First-principles data

Sn on Ga's site with added H near the interface of amorphous Al2O3 on β-Ga2O3(-201) (2.3 Å into β-Ga2O3 from interface 1) was studied in HSE (remark: one site in one model; shallow levels aren't counted; its depth differs with its charge), where its stable charge across the gap of β-Ga2O3 equals 2 e.